{"formula": "Pt_2 on ML 1T-PtSe2", "case": "most favorable stacked or standing-up configuration", "xc": "r2SCAN+rVV10", "shortest Pt-Pt distance within the cluster [Å]": 2.35, "shortest distance to a surface Se atom [Å]": 2.55, "net Bader charge on the cluster [e]": -0.13, "net Hirshfeld spin moment on the cluster [μB]": 1.6, "adhesion energy against the free cluster frozen in this shape (positive if bound) [eV]": 2.28}